Calculated properties

OFR2 predicts that CaSr2RhO5 [Immm] (remark: doubtful: it includes the strain energy of another functional's geometry) has an energy of formation of -2.2 eV/atom.
r2SCAN predicts that TlHF₂ [R3̄m] has an energy of formation of -1.8 eV/atom.
PBEsol gives Ni₅Au₃ [Cmmm] an energy of formation of 0.1 eV/atom.
AM05 gives ScV₂B₆ [P6₃/mmc] an energy of formation of -0.8 eV/atom.
r2SCAN predicts that BeNaAgSiSe₄ [I4̄] (I4̄ atomic arrangement with 33% mixed pairs) has an energy of formation of -0.6 eV/atom.
PET-OMat-S (machine-learned potential) gives Y₂NiPdSn [Imm2] an energy of formation of -0.7 eV/atom.
WC predicts that Ta₃NbAl₁₂ [Im3̄m] (remark: doubtful: it includes the strain energy of another functional's geometry) has an energy of formation of -0.2 eV/atom.
BEEF-vdW predicts that Mg2Sc2Pd3Pt9 [Fmm2] (remark: doubtful: it includes the strain energy of another functional's geometry) has an energy of formation of -0.7 eV/atom.
PBEsol gives Mn₈Sn [I4/mmm] an energy of formation of 0.0 eV/atom.
HSE06 predicts that LuPt₂Al [Fm3̄m] has an energy of formation of -1.2 eV/atom.
AM05 gives BaSrAgBi [F4̄3m] an energy of formation of -0.7 eV/atom.
PBEsol+D3 predicts that RbBeP [P63/mmc] has an energy of formation of -0.4 eV/atom.